Calculated properties

tetragonal CaPb3OSe3 (P4/mmm), (1 0 0) slab | r2SCAN+rVV10 (remark: perhaps lowered by a distortion) | surface energy 0.20 J/m²
Ti2V3N5 (C2/m), (201) surface | r2SCAN | surface energy 1.89 J/m²
Mn2Co3Al (Cmmm), (041) surface | r2SCAN | surface energy 2.14 J/m²
Mg2CoRh5B2 (P4/mbm), (210) surface | r2SCAN | surface energy 2.11 J/m²
hexagonal Be7B2C3 (P6_3mc), (10-11) slab | r2SCAN (remark: may be polar) | surface energy 1.88 J/m²
CdBr2Cl3 (P1), (-122) surface | r2SCAN+rVV10 (remark: perhaps lowered by a distortion) | surface energy 0.24 J/m²
orthorhombic Cu5AuSn2 (Pmm2), (2 0 1) slab | r2SCAN | surface energy 0.86 J/m²
cadmium chromium sulfide thiospinel, (1 1 0) slab | r2SCAN (remark: may be polar) | surface energy 0.96 J/m²
cubic Mn3Co4Al (Im-3m), (3 1 0) slab | r2SCAN | surface energy 2.35 J/m²
orthorhombic LaTaON2 (lanthanum tantalum oxynitride) (Ima2), (2 1 1) slab | r2SCAN+rVV10 | surface energy 1.74 J/m²
hexagonal WFe (P6_3/mmc), (20-23) slab | r2SCAN | surface energy 3.03 J/m²
orthorhombic MoF3 (molybdenum trifluoride) (Cmcm), (1 1 0) slab | r2SCAN+U | surface energy 0.60 J/m²
InGaGe2Te (Imma), (101) surface | r2SCAN+rVV10 | surface energy 0.71 J/m²
Li4AsN3 (Ibca), (123) surface | r2SCAN | surface energy 1.31 J/m²
YZnON (P3m1), (01-13) surface | r2SCAN (remark: may be polar) | surface energy 1.18 J/m²
orthorhombic Ni3Ga2As (Pnma), (0 1 1) slab, spin polarisation off | PBEsol | surface energy 1.53 J/m²